Computed values

crystal; symmetry; theory; result; experiment
B2 MgY; Pm-3m; PET-OMAD-S (machine-learned potential); "shear modulus (Hill average) 21.43 GPa; Young's modulus (Hill average) 54.71 GPa; elastic constant C11 51.55 GPa; elastic constant C12 35.35 GPa; elastic constant C44 40.14 GPa; Poisson's ratio (Hill average) 0.276"; shear modulus 26.8 GPa (Voigt average from measured stiffnesses), C11 53.3 GPa, C12 36.4 GPa, C44 39 GPa
HfTaNbC3; I4mm; SevenNet-l3i5 (machine-learned potential); "shear modulus (Hill average) 164.1 GPa; Young's modulus (Hill average) 411.7 GPa; elastic constant C11 491.3 GPa; elastic constant C12 235.1 GPa; elastic constant C13 114.5 GPa; elastic constant C33 599.7 GPa"; -